Simulation summary

With r2SCAN+U, at 300 K with vibrations, we obtain for Y4NiMn3O12 (P-1) a V(300 K) from r2SCAN+U including phonons of 11.21 A^3/atom.